First-principles data

Formula	Space group	Case	Functional	Remark	Result
Hf3Rh3Si2Ge	P3	As substituting for Si (next to 3 Hf and 6 Rh), 1 in 6	DFT-PBEsol	-	D(E) averaged from about 0.4 eV below to about 0.4 eV above E_F 0.573 states/eV per atom
CrNbSe2S2	-	sheet	PW91	-	D(E) averaged from about 0.4 eV below to about 0.4 eV above E_F 0.427 states/eV per atom; near-E_F spin polarization 15.59 %; highest spin moment of any atom 2.677 Bohr magnetons
LiCoO2	P4/mmm	F substituting for O (next to 2 Co and 4 Li), 25% F	DFT-PBEsol	-	D(E) averaged from about 0.4 eV below to about 0.4 eV above E_F 0.734 states/eV per atom; near-E_F spin polarization -51.21 %; M_tot per cell 6.058 Bohr magnetons; highest spin moment of any atom 2.455 Bohr magnetons
SrPtSi	P213	La substituting for Sr, 1 in 8	DFT-PBEsol	-	D(E) averaged from about 0.4 eV below to about 0.4 eV above E_F 0.293 states/eV per atom
Ba2Cu2PSb	#187	Sb-site Sn, 1 in every 4 substituted	DFT-PBEsol	-	D(E) averaged from about 0.4 eV below to about 0.4 eV above E_F 0.273 states/eV per atom
BaPbNb2O6	#225	neutral interstitial Ba, cell size N_atoms = 30	DFT-PBEsol	-	D(E) averaged from about 0.4 eV below to about 0.4 eV above E_F 0.333 states/eV per atom
HfWO5	#6	O-site N (site 2 of 5), x_N = 5%	DFT-PBEsol	-	D(E) averaged from about 0.4 eV below to about 0.4 eV above E_F 0.187 states/eV per atom
TiP-type ZrAs	P63/mmc	neutral As vacancy (site 2 of 2), 32-atom cell	DFT (LDA)	-	D(E) averaged from about 0.4 eV below to about 0.4 eV above E_F 0.423 states/eV per atom
Al3V3C4O4	#6	neutral C vacancy (site 2 of 4), cell size N_atoms = 28	optB88-vdW	doubtful: the average over energy may be far from the value at the Fermi level itself, and can even change the other way	D(E) averaged from about 0.4 eV below to about 0.4 eV above E_F 0.356 states/eV per atom
rhombohedral MoB2	-	B-site O (site 1 of 2), 1 in every 16 substituted	DFT-PBEsol	-	D(E) averaged from about 0.4 eV below to about 0.4 eV above E_F 0.322 states/eV per atom
SbVTeSe3	-	sheet	DFT-PBE	-	D(E) averaged from about 0.4 eV below to about 0.4 eV above E_F 0.491 states/eV per atom; near-E_F spin polarization 41.03 %; highest spin moment of any atom 1.129 Bohr magnetons
Li3FeN2	C2/c	neutral Fe vacancy, 24-atom cell	vdW-DF-cx	-	D(E) averaged from about 0.4 eV below to about 0.4 eV above E_F 0.339 states/eV per atom; near-E_F spin polarization 9.25 %; M_tot per cell 5.468 Bohr magnetons; highest spin moment of any atom 1.405 Bohr magnetons
TiHfCN	#160	-	DFT-PBEsol	-	D(E) averaged from about 0.4 eV below to about 0.4 eV above E_F 0.278 states/eV per atom
Cd2SnS2Se	#107	Sn-site Ga, 1 in every 5 substituted	DFT-PBEsol	-	D(E) averaged from about 0.4 eV below to about 0.4 eV above E_F 0.120 states/eV per atom
IrCuAl2	#67	-	DFT-r2SCAN	-	D(E) averaged from about 0.4 eV below to about 0.4 eV above E_F 0.068 states/eV per atom
AgIn	#6	Ag-site Cd (next to 6 Ag and 6 In), x_Cd = 20%	DFT-PBEsol	-	D(E) averaged from about 0.4 eV below to about 0.4 eV above E_F 0.351 states/eV per atom